formula  space group  theory  states at the Fermi level [per eV per atom]
monoclinic CoNi2Pt  Cm, monoclinic  r2SCAN  0.99
tetragonal FePd2Pt2  I4/mmm, tetragonal  r2SCAN  0.81
cubic La12Ir6Sn  Im-3, cubic  r2SCAN  0.49
orthorhombic Pd2Sn  Pnma, orthorhombic  r2SCAN  0.36
tetragonal TiVMn2  P4/mmm, tetragonal  r2SCAN  0.79
tetragonal CaIrSi  P4/nmm, tetragonal  r2SCAN  0.47
Hf2Au6Ga  C2/m  r2SCAN  0.26
tetragonal Ba2RhPd3Sn4  P-4m2, tetragonal  r2SCAN  0.57
tetragonal CsCo2P2  I4/mmm, tetragonal  r2SCAN  0.36
Mg6InBi  P4/mmm  r2SCAN  0.38
orthorhombic SrLa4Sb5  Immm, orthorhombic  r²SCAN+rVV10  0.50
tetragonal Hf2TiPtN  P4/mmm, tetragonal  r2SCAN  0.42